rev-vdW-DF2 predicts that the band of the umbrella of CH3 bonded to N (mixed with the antisymmetric deformation of CH3 bonded to N; 7 modes per cell) at the reacting site after the step Hf(NMe2)4 → Hf(NMe2)3* + NMe2* on adsorbate-free Ir(111) (slab model with a cell area of 1.0 nm²) (remark: such values missed their lab check in r2SCAN+rVV10; the product may have lower forms) has a harmonic band position averaged over modes with intensities as weights of 1392 cm⁻¹.
r²SCAN+rVV10 gives the band of the antisymmetric La-O stretch of OH bonded to La (one mode per cell) at the reacting site before the step La-O-H* + Hf(NMe2)4 → La-O-Hf(NMe2)3* + HNMe2 (earlier: LaCp3 binds at O-H and loses Cp as CpH, then H2O replaces the grafted group's Cp with OH, releasing CpH (twice)) on Q³ α-cristobalite SiO2(101) surface (4.9 SiOH nm⁻²) (slab model with a cell area of 1.6 nm²) (remark: such values missed their lab check in r2SCAN+rVV10; other bonds also changed, which the equation doesn't show; less sure, as it couples to atoms that were held) a harmonic normal-mode frequency of 483 cm⁻¹ and a harmonic frequency of the deuterated isotopologue (D replacing H) of 471 cm⁻¹.
r²SCAN+rVV10 gives the band of the antisymmetric N-C stretch of CH3 bonded to N (one mode per cell) at the reacting site after the step O-H* + SiMe2(NMe2)2 → O-SiMe2(NMe2)* + HNMe2 on hydroxylated monoclinic HfO2(-111), with 2.3 terminal OH and 2.3 bridging OH per nm² (1.3 nm² cell) (remark: such values missed their lab check in r2SCAN+rVV10; the product may have lower forms) a harmonic normal-mode frequency of 1034 cm⁻¹.
rev-vdW-DF2 predicts that the band of the antisymmetric N-C stretch of CH3 bonded to N (mixed with the rock of CH3 bonded to N; one mode per cell) at the reacting site before the step NMe2* + H* → HNMe2 (earlier: HNMe2 dissociates at a bond to H) on adsorbate-free Ru(0001) (slab model with a cell area of 1.0 nm²) (remark: such values missed their lab check in r2SCAN+rVV10) has a harmonic normal-mode frequency of 1110 cm⁻¹.
DFT (PBEsol) predicts that the band of the skeletal bend at C bonded to O and Ru (mixed with the skeletal bend at C bonded to three C and Ru; skeletal bend at Ru bonded to six C and O; the 3rd highest in wavenumber of 3 such; one mode per cell) at the reacting site after the step Ru(dmbd)(CO)3 → Ru(dmbd)(CO)2* + CO (dmbd = 2,3-dimethylbutadiene) on surface-hydroxylated α-Al2O3(0001) with bridge-bonded OH at an areal density of 15.3 nm⁻² (slab model with a cell area of 1.4 nm²) (remark: such values missed their lab check in r2SCAN+rVV10; the product may have lower forms; less sure, as it couples to atoms that were held) has a harmonic normal-mode frequency of 417 cm⁻¹.
DFT (PBEsol) gives the band of the symmetric C-H stretch of CH3 bonded to C (4 modes per cell) at the reacting site after the step Si-H* + Ir(acac)3 → Si-Ir(acac)2* + Hacac on H/Si(100)-(2×1) at 1 ML coverage (one H on each dimerized Si) (slab model with a cell area of 1.2 nm²) (remark: the product may have lower forms) a harmonic band position averaged over modes with intensities as weights of 2948 cm⁻¹.
DFT (PBEsol) gives the band of the rock of CH3 bonded to In (2 modes per cell) at the reacting site after the step InMe3 → InMe2* + Me* on adsorbate-free Mo(110) (slab model with a cell area of 1.1 nm²) (remark: such values missed their lab check in r2SCAN+rVV10; the product may have lower forms) a harmonic band position averaged over modes with intensities as weights of 675 cm⁻¹.
DFT (PBEsol) gives the band of the Ga-O stretch of O bonded to Ga and W (one mode per cell) at the reacting site after the step O-H* + WF6 → O-WF5* + HF on amorphous InGaZnO4 with 6.9 OH/nm² (slab model with a cell area of 1.2 nm²) (remark: such values missed their lab check in r2SCAN+rVV10; one small patch, and a learned potential made the glass; the product may have lower forms; less sure, as it couples to atoms that were held) a harmonic normal-mode frequency of 444 cm⁻¹.